Calculated properties

cubic TiCaF<sub>6</sub> (Fm-3m) (under uniaxial strain of +2% in the [110] direction, other dimensions fixed) was studied in r2SCAN, where its energy relative to the unstrained structure equals 2.078 meV per atom and its σ (uniaxial, tension positive) equals 1.865 GPa. Within PBEsol+DMFT, cubic Cu<sub>5</sub>Nb (F-43m) (at 6 GPa) is found to have a calculated VBM–CBM gap of 0.0 eV. Cu3PS4 (Pmn21) (-1.5% biaxial strain in the (010) plane, other dimensions held) was studied in HSE06, where its calculated VBM–CBM gap equals 2.3 eV. Within HSE06, rhombohedral TlLuS<sub>2</sub> (R-3m) is found to have a calculated direct band gap of 3.229 eV. Within HISS, orthorhombic SnAl<sub>2</sub>GaLa<sub>2</sub> (Amm2) is found to have a calculated VBM–CBM gap of 0.0 eV. Within HSE06, CoPtCu10 (C2/m) (at 3 GPa) is found to have an average volume per atom of 12 Å^3/atom. Within PBEsol+SOC, orthorhombic BiLi<sub>2</sub>Cs (Pmmn) is found to have an average volume per atom of 33 Å^3/atom. monoclinic BiSb<sub>3</sub>S<sub>6</sub> (Pm) was studied in rVV10, where its G<sub>VRH</sub> equals 16.87 GPa, its Young's modulus E in the Hill approximation equals 42.48 GPa and its VRH Poisson's ratio equals 0.259. cubic NiIr (Pm-3m) (using the IrAl cell parameters) was studied in r2SCAN (remark: without LO-TO splitting), where its highest Γ-point phonon frequency equals 194 cm^-1. Within PET-OMat-S (machine-learned potential), tetragonal ordered Hf<sub>1.5</sub>Zr<sub>0.5</sub>Sn (P-4m2) ((001) in-plane biaxial strain of -1%) is found to have an energy relative to the unstrained structure of 1.067 meV per atom and a mean in-plane normal stress in the tension-positive convention of -0.640 GPa. Within rVV10, Sn3TeSe5 (R3) (remark: doubtful: it relaxed to a cell whose proportions differ from the given one's by over 8%; without LO-TO splitting) is found to have a highest Γ-point phonon frequency of 206 cm^-1. Within PET-OMat-S (machine-learned potential), tetragonal ZnIr<sub>2</sub>V (P4/mmm) ((001) in-plane biaxial strain of +1%) is found to have a lowest Γ-point phonon frequency excluding acoustic modes (imaginary reported as negative) of 79.80 cm^-1. Within PBEsol, hexagonal Ti<sub>3</sub>Zr<sub>3</sub>Si<sub>2</sub>P (P-62m) is found to have a compression modulus of 154 GPa. Within r2SCAN, orthorhombic Al<sub>2</sub>GaPSb<sub>2</sub> (Imm2) is found to have an average volume per atom of 26 Å^3/atom. Within PBEsol, HfTi3Si2C6 (P3m1) (+0.75% biaxial strain in the (0001) plane) (remark: doubtful) is found to have a static dielectric constant κ of 25. tetragonal ordered MgS<sub>0.8</sub>Te<sub>0.2</sub> (I-4m2) ((001) in-plane biaxial strain of +1.5%) was studied in SevenNet-0 (machine-learned potential), where its lowest Γ-point phonon frequency excluding acoustic modes (imaginary reported as negative) equals 53.64 cm^-1. rhombohedral P<sub>2</sub>O<sub>3</sub> (R3m) was studied in HSEsol, where its calculated VBM–CBM gap equals 5.4 eV. Within HSE06, cubic Li<sub>3</sub>PSe<sub>4</sub> (P-43m) is found to have a crystallographic density D<sub>x</sub> of 2.453 g/cm^3, a ⟨d<sub>NN</sub>⟩ of 2.350 Å, an a-axis length of 6.291 Å and an average distance from the Se site to the atoms in its nearest-neighbour shell of 2.202 Å. Within SCAN+rVV10, tetragonal ZnLi<sub>2</sub>GeTe<sub>4</sub> (I-4) is found to have an E<sub>f</sub> of -0.6 eV/atom. trigonal AlAgS<sub>2</sub> (P3m1) ((0001) in-plane biaxial strain of -3%) was studied in r2SCAN, where its energy relative to the unstrained structure equals 18.14 meV per atom and its mean in-plane normal stress in the tension-positive convention equals -5.565 GPa. Within r2SCAN, cubic TaSnF<sub>6</sub> (Fm-3m) (remark: doubtful: two programs disagree under PBEsol) is found to have an average Sn-site bond length (6 nearest neighbors) of 2.433 Å. orthorhombic Pd<sub>2</sub>PtTi (Cmcm) was studied in r2SCAN, where its E<sub>f</sub> equals -0.8 eV/atom. Within PET-OMat-S (machine-learned potential), tetragonal Au<sub>4</sub>Ta (I4/m) is found to have an elastic stiffness coefficient c<sub>44</sub> of 36.47 GPa, a VRH Poisson's ratio of 0.411, a longitudinal acoustic velocity (polycrystalline average) of 3.306 km s⁻¹, a polycrystalline transverse sound velocity of 1.283 km s⁻¹ and a θ<sub>D</sub> from elastic constants of 166.3 K. orthorhombic AgCo<sub>2</sub>Zr<sub>2</sub> (Immm) was studied in r2SCAN, where its calculated VBM–CBM gap equals 0.0 eV. SrSnP2O8 (P-3) was studied in BLYP, where its E<sub>f</sub> equals -2.3 eV/atom. Within PBEsol, MgRhZn (Amm2) (+2% biaxial strain in the (100) plane) is found to have an average volume per atom of 15 Å^3/atom. tetragonal FeCs<sub>2</sub>GeTe<sub>4</sub> (I-42m) was studied in r2SCAN, where its reciprocal of the direction-averaged inverse hole effective mass equals 1.651 m_0 and its largest on-site spin moment equals 3.534 Bohr magnetons. cubic Al<sub>6</sub>CuRu (Fm-3m) was studied in PET-OMAD-S (machine-learned potential), where its compression modulus equals 129 GPa. Within r2SCAN+D3(BJ)-ATM, monoclinic ordered Zr<sub>0.5</sub>Ti<sub>0.5</sub>S<sub>3</sub> (Pm) is found to have an E<sub>f</sub> of -1.4 eV/atom. Within WC, hexagonal AlLaGe (P6/mmm) is found to have a near-Fermi-level density of states (DOS, window half-width ≈ 0.2 eV) of 0.345 states/eV per atom. Within vdW-DF2, tetragonal ordered CuGa<sub>0.5</sub>Al<sub>1.5</sub> (P-4m2) (remark: doubtful: it includes the strain energy of another functional's geometry) is found to have an E<sub>f</sub> of -0.1 eV/atom. rhombohedral NiBaF<sub>6</sub> (R-3m) was studied in r2SCAN, where its average volume per atom equals 13 Å^3/atom.